Task: estimate the r2SCAN-L result for ordered WS0.5Se1.5 (No. 8) (remark: doubtful: it includes the strain energy of another functional's geometry).
Answer: total energy with respect to the Imm2-ordered phase -1.016 meV/atom

Task: estimate the hybrid DFT (HSE06) result for SrCoHgGa2 (No. 123).
Answer: DOS within ~0.2 eV of E_F 0.398 states/eV per atom

Q: What does DFT (r2SCAN) give for Mg4SnSiO8 (P3m1)?
A: The a-axis lattice constant is 6.014 Å, the lattice parameter c is 5.013 Å, the mass density is 3.935 g/cm³, the mean nearest-neighbour distance is 1.857 Å, the shortest O nearest-neighbour distance is 1.645 Å and the longest O–neighbour distance in the first coordination sphere is 2.119 Å.

Q: What does DFT (PBEsol) give for WMn2Ni (No. 123)?
A: The total magnetic moment per atom is 0.4 μ_B/atom.

Q: What does PBEsol+SOC give for TiC (P-6m2) (on the lattice of WC)?
A: The DOS within ~0.2 eV of E_F is 0.223 states/eV per atom.

Task: estimate the DFT (PBEsol) result for LaMnIn5 (No. 123) (+1% biaxial strain parallel to (100), zero out-of-plane strain).
Answer: DOS within ~0.2 eV of E_F 0.630 states/eV per atom, spin polarization around the Fermi energy -28.15 %, maximum local spin moment 2.905 μ_B, E(ε) − E(0) 1.615 meV/atom and average in-plane normal stress (+ tensile, − compressive) 1.471 GPa

Task: estimate the DFT (r2SCAN) result for Ta2W3Nb2 (No. 166).
Answer: heat of formation 0.0 eV/atom

Q: What does DFT (LDA) give for InBi (P4/mmm) (at 1 GPa)?
A: The DOS within ~0.2 eV of E_F is 0.580 states/eV per atom.

Task: estimate the PET-OMat-S (machine-learned potential) result for NbFe2Co8 (No. 12).
Answer: Voigt–Reuss–Hill shear modulus 73.13 GPa, Hill-averaged Young's modulus 192.5 GPa, VRH Poisson's ratio 0.316, longitudinal wave speed c_L in a polycrystal 5.550 km/s, v_t (polycrystal) 2.877 km/s and Debye temperature (elastic) 424.1 K

Q: What does r2SCANh give for PbCu3InS4 (No. 40)?
A: The theoretical energy band gap is 1.6 eV.

Task: estimate the CAM-B3LYP result for C10H14MgN4O8 (No. 2) (+1.5% biaxial strain parallel to (001), zero out-of-plane strain).
Answer: theoretical energy band gap 8.1 eV

Task: estimate the DFT (PBEsol) result for Pd3NiAu2 (No. 123) (ferromagnetic configuration).
Answer: heat of formation 0.0 eV/atom

Task: estimate the OFR2 result for CoGeNi2Si4 (Pmm2) (remark: doubtful: the average over energy may be far from the value at the Fermi level itself, and can even change the other way).
Answer: DOS within ~0.2 eV of E_F 0.427 states/eV per atom

Task: estimate the MS-PBEl result for Au5Sn (R32) (+1.5% shear strain between [0001] and [1-100]) (remark: doubtful).
Answer: E(ε) − E(0) 0.462 meV/atom

Q: What does r2SCAN-L give for ordered Zn0.5Cd0.5Te (No. 115)?
A: The theoretical lowest direct band-gap energy E_dir is 1.222 eV.

Q: What does DFT (r2SCAN) give for SrGeSb2O8 (No. 12)?
A: The mean distance d_avg of the 4 nearest atoms from the Sb site is 1.889 Å.